HISS gives a silicon vacancy (V_Si) near the interface of SiO2 with (110)-oriented Si0.75Ge0.25 coherently strained to silicon (depth in Si0.75Ge0.25 = 2.9 Å, relative to interface 1) (remark: one site in one model; a metastable level in HSE06; the carrier is trapped on other atoms nearby; the same calculation in HSE06 missed its lab check) a -1/-2 CTL relative to the Si0.75Ge0.25 VBM of 1.11 eV.

TASK gives B at the Si site with added H near the interface of a HfO2/SiO2 bilayer on Si0.75Ge0.25(001) strained to match Si (0.0 Å beneath interface 1 in Si0.75Ge0.25, upper (001) Si0.75Ge0.25–SiO2 interface) (remark: one site in one model; one charge is only metastable; the same calculation in HSE06 missed its lab check) a 0/-2 CTL relative to the Si0.75Ge0.25 VBM of 1.66 eV.

TASK predicts that a Si vacancy near the interface of a pseudomorphically strained Si layer on Si0.75Ge0.25(001) (z = 7.6 Å into Si0.75Ge0.25, with z = 0 at interface 1, site surrounded by 1 Ge and 3 Si nearest neighbours) (remark: one site in one model; a broken-symmetry spin state; the same calculation in HSE06 missed its lab check) has a 0/-1 CTL relative to the Si0.75Ge0.25 VBM of 0.41 eV.